Calculated properties

SnGeO₂ (P4/nmm, No. 129), neutral germanium on the tin site (GeSn), 32-atom cell
functional: r²SCAN
calculated largest gap near EF: 1.164 eV
calculated electronic gap between occupied and empty levels: 1.164 eV

In₃GaN₄ (P3m1, No. 156), neutral vacancy on the nitrogen sublattice (VN) (site 1 of 4), 32-atom cell
functional: PBEsol
remark: doubtful
total spin magnetic moment of the cell: 0.210 μB
maximum site-projected spin moment: 0.014 μB

GaAl5P4Sb2 (Cm)
functional: rSCAN
remark: doubtful: it includes the strain energy of another functional's geometry
formation enthalpy: -0.5 eV atom⁻¹

CrMo₃ (Fm-3m, No. 225)
functional: PBE
calculated density: 9.521 g/cc
average nearest-neighbor distance: 2.680 Å
a-axis lattice constant: 6.189 Å
mean interatomic distance between chromium and its 8 nearest neighbouring atoms: 2.680 Å
mean interatomic distance between molybdenum and its 8 nearest neighbouring atoms: 2.680 Å